Computed values

## YTaSe3S3 in Pm
GGA-PBE results
remark: doubtful: it includes the strain energy of another functional's geometry
formation energy: -0.9 eV per atom

## HfSeS, 2D sheet
PET-OMAD-S (machine-learned potential) results
energy of mixing from HfS2 and HfSe2 as such sheets: 0.048 meV/atom